Simulation summary

Q: What does r2SCAN give for an In atom (with a share of the trapped electrons; neighbours O at 2.22, 2.28, 2.34, 2.40 and 2.43 Å; nearest metal In at 3.03 Å; 2.95 Å from the defect) at interstitial H (charge -1; as a hydroxyl; nearest metals In at 2.6 Å, In at 2.7 Å, In at 2.9 Å, Ga at 3.1 Å and In at 3.3 Å) in underdense amorphous InGaZnO4 of density 5.53 g/cm³ (remark: a learned potential made the glass; metals trap two of the electrons, and in HSE06 such forms are almost never as stable as charge +1)?
A: The excess s-electron population in the atomic sphere over that of the same atom in the absence of the defect is 0.15.